Simulation summary

With HSE, we obtain for GaAl4Sb5 (space group I-4m2) a volume of 29.3 Å³/atom.
With PET-MAD-S 1.6 (machine-learned potential), we obtain for the silver copper chloride Ag4CuCl5 (space group #160) (+1.6% biaxial strain in the (0001) plane) a volume of 25.0 Å³/atom.
Calculations on MgZn5S4Se2 (space group #156) with HSE yield a volume of 21.5 Å³/atom.
With MACE-MPA-0 (machine-learned potential), we obtain for intermetallic CoPt3Ni2V3 (space group #44) a volume of 13.8 Å³/atom.